DFT results

Q: What does the study of doping limits (r2SCAN+rVV10, against HSE06's band edges) give for Ag2CdSSe3Sn (Cm)?
A: The n-type pinning energy below the CBM is 0.01 eV and the p-type Fermi-level pinning energy above the valence-band maximum is 0.24 eV.

Q: What does PBEsol against the same mixture relaxed again give for Y5SnTe5 (C2/m) (compare: mixture)?
A: The formation energy with respect to competing phases (PBEsol) is -12 meV per atom.

Task: estimate the the study of adsorption in HSE06 (starting from r2SCAN's structures) result for AlN3Ti4(10-10) (P63/mmc).
Answer: HSE06 adsorption energy of H -0.82 eV, HSE06 adsorption energy of N -1.91 eV and E_ads(H) − E_ads(N) (HSE06) 1.09 eV

Q: What does HSE06 hybrid DFT give for LuO3Y (P63cm)?
A: The computed lowest direct bandgap is 4.77 eV and the bandgap calculated with spin–orbit coupling (SOC) is 4.76 eV.

Task: estimate the HSE06 hybrid DFT result for Gd24InGa7O48 (Cm).
Answer: computed energy gap 4.99 eV

Task: estimate the GGA-PBEsol result for Ru3Ta (Pm-3m).
Answer: magnetic moment per atom 0.00 Bohr magnetons per atom

Q: What does HSEsol give for Pb3SnTe4 (Pm-3m)?
A: The magnetic moment per atom is 0.00 Bohr magnetons per atom.

Task: estimate the a search for surface states (r2SCAN+rVV10) result for Ag2HgS3SnTe (Cm) (remark: a learned potential puts a cut that couldn't be used 0.06 J/m² lower; a narrow gap among heavy atoms, without spin-orbit coupling).
Answer: computed band gap narrowing due to unoccupied surface states 0.00 eV, computed extension of filled surface states into the gap from the valence band edge 0.00 eV and computed total in-gap energy width of surface states 0.00 eV

Q: What does r2SCAN, without spin-orbit coupling, over all directions give for ilmenite-type CdGeO3?
A: The electron effective mass m* is 0.23 m_e.

Q: What does r2SCAN+rVV10 give for Cd4Hg7MoS4Te8 (P1)?
A: The magnetic moment per atom is 0.00 Bohr magnetons per atom.

Q: What does r2SCAN meta-GGA give for HfN2Ti3(102) (Amm2)?
A: The surface formation energy is 2.38 J/m^2.

Q: What does r2SCAN meta-GGA give for B3Ba4LiN6 (Im-3m)?
A: The bulk modulus B_0 is 68 GPa.